Simulation summary

Calculations on Sc on Hf's site next to Sn on Hf's site in monoclinic HfO2 (space group P21/c) (charge 0, spin 1/2, about C1 symmetry, nucleus: O with 3 Hf at 2.03 to 2.16 Å, 2.78 Å from the atom with the most spin) with r²SCAN on HSE06 geometries yield a C_Q(¹⁷O) of -1.28 MHz and a net spin within the atom's Voronoi cell of 0.064 electrons.

Calculations on Bi on Zr's site in monoclinic ZrO2 (space group P21/c) (charge 0, spin 1/2, about C1 symmetry, nucleus: O with 3 Zr at 2.16 to 2.27 Å and 1 Bi at 2.28 Å, 2.28 Å from the atom with the most spin) with r²SCAN on HSE06 geometries (remark: this charge is never the stable one) yield a C_Q(¹⁷O) of -2.08 MHz and a net spin within the atom's Voronoi cell of 0.095 electrons.